Simulation summary

compound  space group  system  functional  remark  result
Pt(CH₃)₂(CO)₂ adsorbed at the (011) face of PtSi with Si termination (axis convention b < a < c)  -  -  r²SCAN+rVV10//rev-vdW-DF2  the same calculation in rev-vdW-DF2 missed its lab check on binding energies  Gibbs free energy change on adsorption (harmonic) at 200 °C and 10 Pa -0.26 eV; Gibbs free energy change on adsorption (harmonic) at 300 °C and 10 Pa 0.02 eV; Gibbs free energy change on adsorption (harmonic) at 400 °C and 10 Pa 0.30 eV
SiO2 on Si0.75Ge0.25(110) strained to Si  -  Si dangling bond (backed by three Si, a centre of the Pb family) near the interface, 0.9 Å into the Si0.75Ge0.25 from interface 1, total charge 0, reaction: Si• + H2O → Si-OH + H  LC-ωPBE  one path at one site in one model; the bonds that change differ from those named; the released atom ends up bonded, not free; not checked against measurements  energy of the transition state with respect to the neutral dangling bond plus free H₂O 1.11 eV; final-state energy relative to the isolated neutral dangling bond and gas-phase H₂O 0.09 eV
NMe3 adsorbed on bare Si(100), with buckled dimers (p(2×2))  -  molecular adsorbate, areal density 0.85 nm⁻²  RPBE-D3//r²SCAN+rVV10  the same calculation in r2SCAN+rVV10 missed its lab check  electronic adsorption energy ΔE_ads, exothermic negative -1.49 eV
unsupported (101) slab of rutile GeO₂ (space group P42/mnm) containing 6 cation layers  -  cell: 2×1, cell area: 46 Å², H₂O uptake: 5 per face per cell  r²SCAN on r²SCAN+rVV10 geometries  not checked against measurements  0 K formation energy E_f relative to bulk rutile (P42/mnm) and H₂O(g) -151.6 meV per cation
substitutional fluorine impurity (F_O) in amorphous InGaZnO₄  -  oxygen site, original nearest neighbors: Ga 1.81 Å, Zn 2.00 Å, In 2.10 Å  HSE06 hybrid DFT  a learned potential made the glass; not checked against measurements; one site in one model  O vacancy filling energy relative to ½F₂ (q = 0 empty, q = +1 filled, EF at the CBM, negative if exothermic) -4.18 eV; O vacancy filling energy relative to ½F₂ (q = +2 empty, q = +1 filled, EF at the CBM, negative if exothermic) -4.18 eV
aqueous [VF₄(H₂O)₂] complex  -  octahedral, one unpaired electron  B3LYP-D4/C-PCM with no outer waters  -  maximum harmonic frequency ω_max 3810 1/cm
RuSi  Pm3̄m  isolated 1.77 nm thick (111) slab, 21 atomic layers, symmetric Si termination  PBEsol on rescaled r²SCAN geometries  -  N(EF) 0.173 states/(eV atom)
isolated neutral Ar–Br diatomic system  -  lowest electronic state identified  scalar-relativistic r²SCAN  -  highest occupied molecular orbital energy at a separation of 1.1 Å -2.39 eV; highest occupied molecular orbital energy at a separation of 1.2 Å -2.35 eV; highest occupied molecular orbital energy at a separation of 1.3 Å -2.31 eV; highest occupied molecular orbital energy at a separation of 1.4 Å -2.29 eV; highest occupied molecular orbital energy at a separation of 1.5 Å -2.10 eV; highest occupied molecular orbital energy at a separation of 1.6 Å -2.20 eV
amorphous SiO2 with 4.1 OH per nm²  -  reaction O-H* + Si(nBu)(OH)3 → O-Si(nBu)(OH)2* + H2O (Si(nBu)(OH)3 = butyltrihydroxysilane), 1.45 nm² cell  r²SCAN+rVV10  this method missed its lab check on barriers; one patch of a glass that a learned potential made; the slab has a lower form  activation barrier relative to the adsorbed state 1.21 eV; ΔETS (vs. separated reactants) -0.17 eV
gas-phase ion-pair formation e⁻ + AlH(OtBu) → Al(OtBu)⁺ + H⁻ + e⁻  -  -  r²SCAN-D4//ωB97X-D3(BJ)  not checked against measurements  thermochemical threshold at 0 K 9.22 eV
HfZrO4  Pc  Y on Hf's site, net spin 2 μB at charge +1 and 1 μB at charge 0, in a metastable form at charge 0  HSE06 hybrid DFT  the same atoms are lower as another defect  ΔQ (+1/0) 3.12 amu^½ Å; max. atomic displacement, +1/0 0.19 Å
bare Mo(110)  -  MoOF4 adsorbed on a full inhibitor layer of bis(dimethylamino)dimethylsilane (bound by SiMe2(NMe2)2 → SiC6H17N2* + ½ H2; 2.0 per nm²), less one molecule per cell,, 1.54 nm² cell  optB88-vdW//r²SCAN+rVV10  not checked against measurements  energy of molecular adsorption, with negative values meaning bound -4.06 eV
TiSi₂  Fddd  isolated 1.07 nm thick (001) slab, a < b < c setting, 5 atomic planes, ordered N adatoms on the top face, coverage 5.1 nm⁻²  r2SCAN meta-GGA  this method missed its lab check on elements' work functions  work function Φ averaged over both faces 4.01 eV
an isolated pair of neutral Br and Ag atoms  -  lowest electronic state found, spin-unrestricted  scalar-relativistic r²SCAN  -  net number of unpaired electrons at 1.5 Å 0.00; net number of unpaired electrons at 1.6 Å 0.00; net number of unpaired electrons at 1.8 Å 0.00; net number of unpaired electrons at 2 Å 0.00; net number of unpaired electrons at 2.2 Å 0.00
surface reaction CH₃CNC* + O* ⟶ CH₂CNC* + OH* on the Ru(101̄5) slab  -  -  harmonic transition-state theory on RPBE//rev-vdW-DF2  -  log₁₀(k1/s⁻¹), forward step, per site with θ = 1 for each adsorbed reactant, T = 200 °C -4.3; log₁₀(k1/s⁻¹), forward step, per site with θ = 1 for each adsorbed reactant, T = 300 °C -1.3; log₁₀(k1/s⁻¹), forward step, per site with θ = 1 for each adsorbed reactant, T = 400 °C 0.8; log10 of the reverse rate coefficient in s⁻¹ per surface site at 300 °C, for unit coverages of the reacting species 2.7
interstitial H in amorphous In-Ga-Zn oxide (In:Ga:Zn = 2:3:1)  -  mean over sites  HSE06 (relaxed in HSE06)  a learned potential made the glass; not checked against measurements; leaves out levels buried in the valence band, so may be too shallow; some of its traps are shallow in r2SCAN, and may ionise in a larger cell  filled Kohn-Sham defect level relative to the conduction band minimum (charge -1, as a hydroxyl beside two trapped electrons) -1.14 eV
GaN  -  magnesium replacing gallium (Mg_Ga), defect charge -1, conc. 1E20 cm-3, temp. 300 K, relaxation-time approx., w/o free-carrier scattering  HSE06 (partly with r²SCAN force constants) + T-matrix and Boltzmann transport  the same calculation in r2SCAN missed its lab check on dopants that give free carriers; the defect's scattering is probably a little low  phonon frequency f_50 at 50% of the accumulated κph 2.5 THz; MFP below which phonons contribute 50% of the lattice thermal conductivity 700 nm
amorphous HfO2 with 6.7 OH per nm²  -  (3-aminopropyl)triethoxysilane adsorbed, 1.19 nm² cell  optB88-vdW//r²SCAN+rVV10  not checked against measurements; one patch of a glass that a learned potential made  energy of molecular adsorption, with negative values meaning bound -2.16 eV
amorphous In-Ga-Zn oxide (In:Ga:Zn = 2:2:1)  -  O atom (bonded to 2 In and 2 Ga; 2.44 Å from the defect) at interstitial H (charge +1; as a hydroxyl; nearest metals Ga at 2.3 Å, Ga at 2.4 Å, Ga at 2.6 Å, Zn at 2.7 Å and In at 2.7 Å)  r2SCAN meta-GGA  such values missed their lab check; a learned potential made the glass  C_Q(¹⁷O) -2.70 MHz; ηQ 0.70
CH3CH2CH2 adsorbed on Al-terminated RuAl(100)  -  -  rev-vdW-DF2  -  adsorbate net charge from Bader charge analysis -0.81 e; adsorption-induced work function shift Δφ for a surface area of 1.07 nm² per adsorbate 0.27 eV; maximum harmonic vibrational wavenumber of the adsorbate 2995 1/cm
the gas-phase dissociative ionization e⁻ + BF2(OH2) → BF(OH2) + F⁺ + 2 e⁻  -  -  B2GP-PLYP-D3(BJ)//ωB97X-D3(BJ)  not checked against measurements; a ligand is only loosely held, with no true bond  thermochemical threshold at 0 K 22.43 eV
amorphous In-Ga-Zn oxide (In:Ga:Zn = 1:4:1)  -  O atom (neighbours Ga at 1.86 Å (which has 4 O), Ga at 1.92 Å (5 O), In at 2.09 Å (5 O)), defect-free, quenched sample 2  HSE06 ΔSCF on r²SCAN geometries  not checked against measurements; a learned potential made the glass  ΔEB(O 1s) with respect to the pristine-film O average 0.31 eV
vacancy on an O site in a stack of m-HfO₂(010) with Mo(110) electrodes on both sides  -  distance to the outermost electrode plane 1.6 Å, interface 1, neighbours: 2 Hf, 2 Mo, sheet density 9.4×10¹³ cm⁻²  DFT (PBEsol)  one site in one model  number of electrons the electrode gains from the defect, from Bader analysis 0.86
adsorbed cobalt cluster of 3 atoms on graphene  -  most favorable adsorption geometry found, cluster unreacted with the surface  r²SCAN+rVV10  this method missed its lab check  −E_form per atom of the adsorbed cluster, relative to isolated adatoms (positive = stable) 1.25 eV; ΔE for detaching one adatom to infinite separation on the surface 1.87 eV; Eb/n relative to isolated gas-phase atoms (positive = bound) 2.06 eV